At the r2SCAN+rVV10 level, the etch step (*O)3SiF + HCl(g) → (*O)2SiClF + *OH (HCl breaking the Si-O back bond) on amorphous SiO2 with 1.4 free OH per nm² (at the Si that starts bonded to F at 1.58, O at 1.62, O at 1.64 and O at 1.66 Å, whose 1.66 Å bond breaks, 1.45 nm² cell) (remark: one patch of a glass that a learned potential made; one site of one small amorphous model; the surface is metastable, as it has a lower form) shows a highest occupied level of the slab (before the step, relative to vacuum) of -8.06 eV, a lowest unoccupied level of the slab (before the step, relative to vacuum) of -2.29 eV and a change in the cell's outward dipole (at the transition state, from the surface before the step) of -0.02 e Å. At the r2SCAN+rVV10 level, the etch step (*Si)(*SiH)2SiH + CF2(g) → (*SiH)2SiH-CF2-*Si (CF2 inserting into the Si-Si back bond) on Si(110), with one H on each top Si atom (1.25 nm² cell) (remark: its k-points omit Γ, so the gap may be too wide) shows a highest occupied level of the slab (before the step, relative to vacuum) of -5.31 eV and a lowest unoccupied level of the slab (before the step, relative to vacuum) of -3.23 eV.